Simulation summary

According to PBEsol+SOC, Mg$_{2}$Fe$_{3}$P (#166) (remark: not the ground state) has a density of electronic states g(E) within roughly 0.4 eV on either side of the Fermi level of 0.805 states/eV per atom, a maximum local spin moment of 1.747 μ_B and a magnitude of the largest atomic orbital magnetic moment of 0.050 μ_B.
At the r²SCAN level, an As-for-S substitution (site 1 of 6) in LaYb$_{3}$S$_{6}$ (#11) (1 out of 24) (remark: doubtful) shows a density of electronic states g(E) within roughly 0.4 eV on either side of the Fermi level of 3.997 states/eV per atom.
At the rev-vdW-DF2 level, a Mg-for-Ti substitution in TiNbSi (#157) (1 out of 9) shows a density of electronic states g(E) within roughly 0.4 eV on either side of the Fermi level of 0.590 states/eV per atom.
At the GGA-PBEsol level, a Cd-for-Mg substitution in Mg$_{6}$Si$_{2}$N (#225) (1 out of 48) shows a density of electronic states g(E) within roughly 0.4 eV on either side of the Fermi level of 0.347 states/eV per atom.
At the LDA level, a Ga-for-Si substitution (3-fold site) in ZrPtSi$_{2}$ (#63) (1 out of 36) shows a density of electronic states g(E) within roughly 0.4 eV on either side of the Fermi level of 0.262 states/eV per atom.
At the optB86b-vdW level, a neutral Pt-on-Bi antisite in Pt$_{5}$SiBi (#123) (supercell size: 28 atoms) (remark: doubtful: the average over energy may be far from the value at the Fermi level itself, and can even change the other way) shows a density of electronic states g(E) within roughly 0.4 eV on either side of the Fermi level of 0.498 states/eV per atom.
At the r²SCAN level, a Si-for-P substitution in BaYP$_{2}$O$_{8}$ (#164) (1 out of 6) shows a density of electronic states g(E) within roughly 0.4 eV on either side of the Fermi level of 0.785 states/eV per atom.
At the optB88-vdW level, a neutral vacant Rh site in Mg$_{2}$Rh$_{2}$Si (#127) (supercell size: 40 atoms) shows a density of electronic states g(E) within roughly 0.4 eV on either side of the Fermi level of 0.392 states/eV per atom.
At the r²SCAN level, HfZrIr$_{2}$Sn$_{2}$ (#31) shows a density of electronic states g(E) within roughly 0.4 eV on either side of the Fermi level of 0.458 states/eV per atom and an excess enthalpy over a mechanical mixture of Pnma HfIrSn and Pnma ZrIrSn of 0.180 meV atom⁻¹.
At the r²SCAN level, ZrTi3Ge2 (Fmm2) shows a density of electronic states g(E) within roughly 0.4 eV on either side of the Fermi level of 0.948 states/eV per atom.
According to GGA-PBEsol, a neutral vacant La site (next to 4 As, 4 Ge and 8 Pd) in La$_{2}$Pd$_{4}$Ge$_{3}$As (#99) (supercell size: 30 atoms) has a density of electronic states g(E) within roughly 0.4 eV on either side of the Fermi level of 0.586 states/eV per atom.
At the SCAN+rVV10 level, a neutral C-on-S antisite in Hf$_{4}$C$_{3}$S (#194) (supercell size: 48 atoms) shows a density of electronic states g(E) within roughly 0.4 eV on either side of the Fermi level of 0.183 states/eV per atom.